r²SCAN ΔSCF on r²SCAN+rVV10 geometries gives an N atom (bonded to 3 C, and to Ti of the surface) of intact adsorbed NMe3 on clean (100) surface of TiN (0.86 nm⁻² coverage) (remark: not checked against measurements) an initial-state part of the N 1s shift (relative to N bonded to 3 C in gaseous NMe3, after adding the adsorbate-free surface's work function) of 1.57 eV.